Calculated properties

At the a collision-limit estimate on ωB97M(2)//PBE0-D3(BJ) level, the gas-phase reaction Ti(allyl)Cl3 → TiCl3 + allyl (remark: not checked against measurements) shows a maximum possible log10 k∞ at 200 °C, k∞ in s⁻¹ of -1.9, a maximum possible log10 k∞ at 300 °C, k∞ in s⁻¹ of 1.7 and a maximum possible log10 k∞ at 400 °C, k∞ in s⁻¹ of 4.2.
At the r2SCAN+rVV10 level, the reaction HfCl4 → HfCl3* + Cl* (dissociative adsorption) on bare GaN(10-10) surface (0.99 nm² slab cell) shows a zero-point energy correction to the activation energy from the adsorbed state of -0.01 eV, a ZPE(TS) − ZPE(separated reactants) of 0.02 eV, a ZPE(adsorbed state before reaction) − ZPE(separated reactants) of 0.03 eV and a zero-point vibrational energy (ZPVE) correction to the reaction energy of the product relative to the separated reactants of 0.02 eV.
At the r2SCAN+rVV10 level, the reaction Y* + F* + HCl(g) → YCl* + HF(g) at a top Y atom (originally bonded to 8 F) on YF3(010) (lateral cell area of 1.66 nm²) (remark: not checked against measurements) shows a reaction energy of the ligand's uptake of 0.12 eV.
According to r2SCAN-D4/SMD//B3LYP-D4, the aqueous cleavage of the Ti-N bond of Ti(OH)3-NHTi(OH)3 (a cluster model of the oxidised surface of a nitride of Ti) by NH2OH (by its O) (with 3 extra explicit water molecules and 1 M etchant, route where the new group first attaches to the metal) (remark: this method missed its lab check; in ωB97M-V/SMD it lies below a neighboring minimum, so is no barrier from that side; includes the metal's uptake of water; the metal may hold too few waters; forms with a further bridge, which can be much lower, were left out) has a relative Gibbs energy of TS1 (Ti-O formation, 25 °C, separated reactants taken as zero) of -12.2 kJ/mol and a ΔG of TS2 vs. separated reactants (H transfer, 25 °C) of -23.8 kJ/mol.
According to BEEF-vdW on rescaled rev-vdW-DF2 geometries, substitutional Ru on one Si site 2.5 Å below the Si-terminated (112) surface of tetragonal MoSi2 (remark: the same calculation in rev-vdW-DF2 missed its lab check on pure metals) has a substitutional formation energy E_form (Ru supplied by solid ruthenium, Si removed to solid silicon) of 2.00 eV and an E_seg (vs. equivalent site 4.4 Å deep, negative when this site is preferred) of -0.52 eV.
At the r2SCAN on HSE06 geometries level, Hf replacing In next to a vacant Zn site in InGaZnO4 (IGZO) in P2/m, monoclinic (Ga and Zn ordered in rows, charge 0, spin 1/2, on the In site with 6 O at a mean 2.19 Å, about C1 symmetry, nucleus: Hf with 7 O at 2.00 to 2.44 Å, part of the defect, 4.31 Å from the atom with the most spin) (remark: this charge is never the stable one; the isotropic part lacks core polarization) shows a ¹⁷⁷Hf isotropic hyperfine parameter a_iso of -0.91 MHz and a ¹⁷⁷Hf anisotropic hyperfine parameter b (A∥ = a + 2b) of 0.13 MHz.
At the rev-vdW-DF2 level, solid-phase Si2I6 (R-3 phase, molecular solid, 1 formula unit in each primitive cell) shows a mean r(Si–I) of 2.464 angstrom, a mean Si-Si bond length of 2.346 Å and a shortest intermolecular I···I distance of 4.13 angstrom.
According to PBEsol on r2SCAN geometries, Be interstitial in a-Ti42C17N41 (largest interstitial voids as initial sites, relaxed, arithmetic mean over sites) (remark: the same calculation in r2SCAN missed its lab check; a learned potential made the glass; other atoms move most in some hops; some hops end in hardly any well; some hops don't start from their lowest state; single hops understate the barrier to diffusion) has a single-hop diffusion barrier, easiest hop of 0.63 eV and a saddle-point energy of the lowest-barrier hop relative to bulk Be of -0.15 eV.
According to r2SCAN with spin–orbit coupling, Os2Zr in P63/mmc, hexagonal (r2SCAN lattice parameters and atomic positions) has an average carrier speed at the Fermi level of 2.36 ×10⁵ m/s.
According to r2SCAN+rVV10, the reaction Si-CH3 + HF → Si-F + CH4 of one molecule with one Si-CH3 bond in organosilicate glass (SiCOH) with one methyl group to each Si (modelled as Si22C22O33H66) (at one 1.85 Å bond picked for a low transition state, with the attacked Si bonded to 2 O and 2 C, and the leaving C to 3 H and 1 Si at angles of 111°, 111° and 113° to the bond) (remark: barely checked against measurements; the glass is a bond-switching model; probably about 0.2 eV too low, to judge by coupled cluster on molecules) has a relative TS energy ΔETS (w.r.t. the gas-phase reactant and guest-free glass) of 1.24 eV and a barrier to reaction from the molecule's energetically most favourable state beside the bond of 1.75 eV.
According to rev-vdW-DF2//r2SCAN+rVV10, the reaction benzaldehyde → C7H6O* (in which the surface's O-Si bond parts) on amorphous SiO2 with 4.1 OH per nm² (1.45 nm² cell) (remark: not checked against measurements; one patch of a glass that a learned potential made; the slab has a lower form) has a reaction energy from the separated reactants to the adsorbed products of -1.21 eV.
At the optB88-vdW//rev-vdW-DF2 level, an adlayer of CH3C on Si-terminated C49-TiSi2(021) (axes a < c < b) (1.36 nm² cell) (remark: not checked against measurements) shows a ΔEf per adsorbate at 0.7 nm^-2 vs. CH4(g) and H2(g), mean of 1.41 eV, a ΔEf per adsorbate at 3.7 nm^-2 vs. CH4(g) and H2(g), mean of 1.39 eV, a ΔEf per adsorbate at 5.2 nm^-2 vs. CH4(g) and H2(g), mean of 1.62 eV, a ΔEf per adsorbate at 7.4 nm^-2 vs. CH4(g) and H2(g), mean of 1.87 eV and a ΔEf per adsorbate at 8.1 nm^-2 vs. CH4(g) and H2(g), mean of 2.09 eV.
At the r2SCAN ΔSCF level, the O atom (of those within 4 Å) whose 1s level changes most at an O vacancy holding one H (charge -1; with two electrons trapped on metals) in a-In–Ga–Zn–O with cation ratio In:Ga:Zn = 5:1:6 (remark: not checked against measurements; a learned potential made the glass; without the cell's charged background, about 0.2 eV higher per unit of positive charge; most sites may ionize in a larger cell; some sites aren't minima in HSE06; some sites include a lasting rearrangement of the glass; most sites are probably less stable than at charge +1) shows a ΔEB(O 1s) relative to the O average in the defect-free film (mean of 12 sites) of -0.29 eV, a XPS binding-energy shift of O 1s from the oxygen average in the defect-free film (lowest value among 12 sites) of -1.34 eV and a highest O 1s core-level shift among 12 sites, relative to the mean O 1s binding energy of the defect-free film of 0.55 eV.
According to ωB97M-V without VV10//ωB97X-D3(BJ), gaseous Bi(SH)2 (name: bis(sulfanyl)bismuth) (remark: not checked against measurements) has a static electronic polarizability (αxx + αyy + αzz)/3 of 14.0 Å3.
At the r2SCAN+rVV10 level, adsorbed Si2H6 on the Si0.5Ge0.5(100)-2×1 surface with singly Cl-terminated dimers (one Cl per dimer atom) (coverage 0.82 per nm², reacted: split into SiH3Cl (with Cl from the surface, unbound) and SiH3 (on Ge), 1 Si-Si bond opened) (remark: not checked against measurements; one random arrangement of the alloy; other products may be lower) shows a reactive adsorption energy from the gas (negative if exothermic) of -0.91 eV.
At the scalar-relativistic MP2 level, an isolated Na⁰–Al⁰ atom pair (lowest-energy electronic solution found, vs. two non-interacting atoms) (remark: not checked against measurements) shows a pair potential V(r) at r = 0.1 Å of 10697.0 eV, a pair potential V(r) at r = 0.125 Å of 7514.7 eV, a pair potential V(r) at r = 0.15 Å of 5558.2 eV, a pair potential V(r) at r = 0.2 Å of 3324.1 eV, a pair potential V(r) at r = 0.25 Å of 2111.1 eV and a pair potential V(r) at r = 0.3 Å of 1397.8 eV.